Computed values

Tl2ZrS3 (P21/m); HSE06 hybrid DFT; optical dielectric constant 8.05; index of refraction 2.84; linear birefringence 0.065; electronic zero-frequency reflectivity R(0) 0.229; α_e 25.4 Å³ per formula unit
AgIn2AsTe2 (I-4m2, No. 119), holes in the valence band; r2SCAN with spin–orbit coupling (remark: The undoped crystal's own electrons and holes change the coefficient by 10 μV/K or more up to 10¹⁹ per cm³ at 300 K, up to 10¹⁹ at 600 K and up to 10²⁰ at 900 K, and the second set's often at heavier doping and lower temperature too. Those values, of which some even have their sign reversed, hang on the gap, and on giving electrons and holes the same relaxation time. r2SCAN usually makes a gap too narrow. HSE06 gives these bands a gap of 0.34 eV); thermoelectric power (TEP) at 900 K with doping of 1e+18 per cubic centimetre -60 uV/K; thermoelectric power (TEP) at 900 K with doping of 1e+19 per cubic centimetre 31 uV/K; thermoelectric power (TEP) at 900 K with doping of 1e+20 per cubic centimetre 237 uV/K; thermoelectric power (TEP) at 900 K with doping of 1e+21 per cubic centimetre 124 uV/K